Computed values

## Cu$_3$GaF$_8$ in C2
DFT (r2SCAN) results
ΔE$_f$: -2.02 eV per atom

## SrMgAgAu2 in I-4m2
DFT (r2SCAN) results
ΔE$_f$: -0.56 eV per atom

## CoIr in P4/mmm
DFT (r2SCAN) results
ΔE$_f$: 0.07 eV per atom

## CaMnPdGe2 in I-4m2
DFT (r2SCAN) results
ΔE$_f$: -0.64 eV per atom

## C$_{17}$H$_{16}$O$_4$S$_2$ in C2/c
r2SCAN+rVV10 results
ΔE$_f$: -0.15 eV per atom

## Na$_2$Mn$_2$SnS$_6$ in C2/m
DFT (r2SCAN) results
ΔE$_f$: -0.97 eV per atom

## Mg$_2$GeI$_6$ in P$\bar{3}$1m
r2SCAN+rVV10 results
ΔE$_f$: -0.92 eV per atom

## Y$_2$NiRu in Amm2
DFT (r2SCAN) results
ΔE$_f$: -0.32 eV per atom

## La$_3$AuGa$_3$ in C2/m
DFT (r2SCAN) results
ΔE$_f$: -0.76 eV per atom

## Mg$_{14}$SiBi in P$\bar{6}$m2
DFT (r2SCAN) results
ΔE$_f$: 0.01 eV per atom

## Cu$_3$Au$_2$Zn$_3$ in Pmmm
DFT (r2SCAN) results
ΔE$_f$: -0.14 eV per atom

## KYPo2 in R-3m
r2SCAN+rVV10 results
ΔE$_f$: -1.39 eV per atom

## La2IrPd in P21/m
DFT (r2SCAN) results
ΔE$_f$: -0.85 eV per atom

## Y$_2$Ir$_3$Zn in R$\bar{3}$m
DFT (r2SCAN) results
ΔE$_f$: -0.78 eV per atom

## C4H12CoO9 in Cc
r2SCAN+U+rVV10 results
ΔE$_f$: -0.96 eV per atom

## monoclinic Na$_{3}$K$_{2}$RbBr$_{6}$ in No. 12
r2SCAN+rVV10 results
ΔE$_f$: -1.87 eV per atom